orthorhombic LaPdO3 (Pnma, #62), at the r2SCAN equilibrium geometry, lattice constants ordered c < a < b / r2SCAN + spin-orbit coupling + Boltzmann transport with a constant relaxation time (remark: the same calculation in r2SCAN missed its lab check on Hall coefficients for a constant mean free path; the mean Hall coefficient's sign depends on the scattering that is assumed; so anisotropic that a polycrystal's value can lie far from the mean) / ordinary Hall coefficient for B ∥ a and ω$_{cτ}$ ≪ 1 at 295 K (R$_H$ < 0 for electrons): -0.438 ×10⁻¹⁰ m³/C / weak-field ordinary Hall coefficient at 295 K with the magnetic field along the b axis: 2.36 ×10⁻¹⁰ m³/C / ordinary weak-field Hall coefficient at 295 K with the field along the c axis (negative for electron-like carriers): 0.289 ×10⁻¹⁰ m³/C / ordinary R$_H$ at 295 K (low-field limit, directional average, negative if electron-like): 0.737 ×10⁻¹⁰ m³/C
tetragonal Cu2HgSnTe4 (I-42m, #121), at the r2SCAN equilibrium geometry / PBEsol + Boltzmann transport with a constant relaxation time (remark: the same calculation in r2SCAN missed its lab check on Hall coefficients for a constant mean free path; without dispersion, so weakly bound layers or chains may lie too far apart; its Fermi surface is small, so slight doping could change this greatly; it has a gap, or nearly one, in some functional, so may be no metal) / ordinary Hall coefficient for B ∥ a and ω$_{cτ}$ ≪ 1 at 295 K (R$_H$ < 0 for electrons): -339 ×10⁻¹⁰ m³/C / ordinary weak-field Hall coefficient at 295 K with the field along the c axis (negative for electron-like carriers): -431 ×10⁻¹⁰ m³/C / ordinary R$_H$ at 295 K (low-field limit, directional average, negative if electron-like): -370 ×10⁻¹⁰ m³/C
AuCu3-type LuPd$_3$, r²SCAN geometry / r2SCAN + Boltzmann transport with a constant mean free path (remark: this method missed its lab check) / ordinary R$_H$ (295 K, B → 0): 3.12 ×10⁻¹⁰ m³/C
MgGa2 (P63/mmc), r2SCAN structure / PBEsol + Boltzmann transport with a constant mean free path (remark: the same calculation in r2SCAN missed its lab check) / ordinary Hall coefficient for B ∥ a and ω$_{cτ}$ ≪ 1 at 295 K (R$_H$ < 0 for electrons): -3.61 ×10⁻¹⁰ m³/C / ordinary weak-field Hall coefficient at 295 K with the field along the c axis (negative for electron-like carriers): -2.78 ×10⁻¹⁰ m³/C / ordinary R$_H$ at 295 K (low-field limit, directional average, negative if electron-like): -3.33 ×10⁻¹⁰ m³/C
SrCdGe (Pnma), r2SCAN structure, axes b < a < c / r2SCAN + spin-orbit coupling + Boltzmann transport with a constant mean free path (remark: the same calculation in r2SCAN missed its lab check; its Fermi surface is small, so slight doping could change this greatly; the mean Hall coefficient's sign depends on the scattering that is assumed) / ordinary Hall coefficient for B ∥ a and ω$_{cτ}$ ≪ 1 at 295 K (R$_H$ < 0 for electrons): -65.7 ×10⁻¹⁰ m³/C / weak-field ordinary Hall coefficient at 295 K with the magnetic field along the b axis: -42.3 ×10⁻¹⁰ m³/C / ordinary weak-field Hall coefficient at 295 K with the field along the c axis (negative for electron-like carriers): -20.0 ×10⁻¹⁰ m³/C / ordinary R$_H$ at 295 K (low-field limit, directional average, negative if electron-like): -42.6 ×10⁻¹⁰ m³/C
LaB$_6$ (Pm$\bar{3}$m), r²SCAN geometry / LAK + Boltzmann transport with a constant relaxation time (remark: the same calculation in r2SCAN missed its lab check on Hall coefficients for a constant mean free path) / ordinary R$_H$ (295 K, B → 0): -3.79 ×10⁻¹⁰ m³/C
Sr$_3$Ge$_2$N$_2$ (P2$_1$/m), at the r2SCAN equilibrium geometry, lattice constants ordered b < a < c / r2SCAN + Boltzmann transport with a constant relaxation time (remark: this method missed its lab check on Hall coefficients for a constant mean free path; so anisotropic that a polycrystal's value can lie far from the mean; numerically unsure, as it hardly conducts in one direction) / ordinary R$_H$ at 295 K (low-field limit, directional average, negative if electron-like): 3.24 ×10⁻¹⁰ m³/C
W2N (I41/amd), r2SCAN structure / r2SCAN + Boltzmann transport with a constant mean free path (remark: this method missed its lab check; the lattice has imaginary phonons at 295 K in one or more functionals) / ordinary Hall coefficient for B ∥ a and ω$_{cτ}$ ≪ 1 at 295 K (R$_H$ < 0 for electrons): -2.19 ×10⁻¹⁰ m³/C / ordinary weak-field Hall coefficient at 295 K with the field along the c axis (negative for electron-like carriers): -1.40 ×10⁻¹⁰ m³/C / ordinary R$_H$ at 295 K (low-field limit, directional average, negative if electron-like): -1.93 ×10⁻¹⁰ m³/C
YAuSi (P6$_3$/mmc), r²SCAN geometry / LAK + Boltzmann transport with a constant relaxation time (remark: the same calculation in r2SCAN missed its lab check on Hall coefficients for a constant mean free path; the mean Hall coefficient's sign depends on the scattering that is assumed) / ordinary Hall coefficient for B ∥ a and ω$_{cτ}$ ≪ 1 at 295 K (R$_H$ < 0 for electrons): 3.93 ×10⁻¹⁰ m³/C / ordinary weak-field Hall coefficient at 295 K with the field along the c axis (negative for electron-like carriers): 20.5 ×10⁻¹⁰ m³/C / ordinary R$_H$ at 295 K (low-field limit, directional average, negative if electron-like): 9.46 ×10⁻¹⁰ m³/C
Sr2Cu6P5 (I4/mmm), r2SCAN structure / PBEsol + Boltzmann transport with a constant mean free path (remark: the same calculation in r2SCAN missed its lab check) / ordinary Hall coefficient for B ∥ a and ω$_{cτ}$ ≪ 1 at 295 K (R$_H$ < 0 for electrons): 11.4 ×10⁻¹⁰ m³/C / ordinary weak-field Hall coefficient at 295 K with the field along the c axis (negative for electron-like carriers): 0.662 ×10⁻¹⁰ m³/C / ordinary R$_H$ at 295 K (low-field limit, directional average, negative if electron-like): 7.82 ×10⁻¹⁰ m³/C
NaAlGe (P4/nmm), r²SCAN geometry / r2SCAN + Boltzmann transport with a constant mean free path (remark: this method missed its lab check; so anisotropic that a polycrystal's value can lie far from the mean) / ordinary Hall coefficient for B ∥ a and ω$_{cτ}$ ≪ 1 at 295 K (R$_H$ < 0 for electrons): 297 ×10⁻¹⁰ m³/C / ordinary weak-field Hall coefficient at 295 K with the field along the c axis (negative for electron-like carriers): -7.92 ×10⁻¹⁰ m³/C / ordinary R$_H$ at 295 K (low-field limit, directional average, negative if electron-like): 195 ×10⁻¹⁰ m³/C
LaRhSi (P2$_1$3), r²SCAN geometry / r2SCAN + spin-orbit coupling + Boltzmann transport with a constant mean free path (remark: the same calculation in r2SCAN missed its lab check) / ordinary R$_H$ (295 K, B → 0): 10.5 ×10⁻¹⁰ m³/C